Calculated properties

When gaseous TaH (name: tantalum monohydride) is calculated with ωB97M-V//ωB97X-D3(BJ) (remark: the singlet is spin-contaminated, so the true gap is probably about twice this; a ground state's spin is unsure), the triplet-to-singlet electronic energy change is 0.34 eV.
We ran ωB97M-V//ωB97X-D3(BJ) on gaseous IrCl3 (name: iridium trichloride) and found that its triplet-to-singlet electronic energy change is 0.22 eV.
When gaseous As(NH2) (name: amidoarsenic) is calculated with PBE0-D3(BJ)//ωB97X-D3(BJ) (remark: the singlet is spin-contaminated, so the true gap may differ much; a ground state's spin is unsure), the triplet-to-singlet electronic energy change is 0.13 eV.
When gaseous Zr(NEt2)⁺ (triplet, rearranged, cation of: (diethylamido)zirconium) is calculated with PBE0-D3(BJ)//ωB97X-D3(BJ) (remark: the singlet is spin-contaminated, so the true gap is probably about twice this), the triplet-to-singlet electronic energy change is 0.22 eV.